Task: estimate the r2SCAN meta-GGA result for Ti5WCu2 (I4/mmm).
Answer: V/N 15.4 Å³/atom

Q: What does r2SCAN meta-GGA give for K2NaBi (P63/mmc) (ε_biax = -3% in the (0001) plane, all other strains zero)?
A: The strain energy Es is 9.381 meV atom⁻¹ and the mean in-plane normal stress in the tension-positive convention is -1.359 GPa.

Task: estimate the PBE0-1/3 result for Zn5S4Te (I-4m2).
Answer: elastic modulus C33 94.76 GPa, elastic modulus C44 43.11 GPa, Poisson's ratio (Voigt–Reuss–Hill average) 0.301, longitudinal sound velocity vl (polycrystalline) 5.025 km s⁻¹, polycrystalline transverse sound velocity 2.680 km s⁻¹ and ΘD (elastic) 320.8 K

Q: What does PET-MAD-S 1.6 (machine-learned potential) give for HfTiSi (I4/mmm)?
A: The Hill-averaged shear modulus GH is 61.12 GPa, the isotropic Young's modulus in the Voigt–Reuss–Hill (VRH) scheme is 156.9 GPa, the elastic modulus C11 is 161.2 GPa, the elastic modulus C12 is 113.8 GPa, the elastic modulus C13 is 77.17 GPa and the elastic modulus C33 is 230.0 GPa.

Q: What does r2SCAN meta-GGA give for CdZn4Te5 (R3m)?
A: The orientationally averaged effective hole mass (harmonic average) is 0.292 m_0.

Task: estimate the DFT (PBEsol) result for Y2AsO2 (I4/mmm).
Answer: V/N 17.7 Å³/atom

Task: estimate the DFT (PBEsol) result for GaBNP (P3m1) (-3% biaxial strain in the (10-10) plane).
Answer: strain energy Es 30.36 meV atom⁻¹ and mean in-plane normal stress in the tension-positive convention -14.14 GPa

Task: estimate the BEEF-vdW result for Ge3Sn (P3m1).
Answer: V/N 27.6 Å³/atom